Simulation summary

When a sheet of GeSb2Te4 (space group R3m) (2 layers) is calculated with r²SCAN+rVV10 (remark: doubtful), the ionization potential is 4.22 eV.
We ran PW91 on a 2D sheet of ordered BiSbTe0.5Se2.5 and found that its ionization potential is 5.43 eV.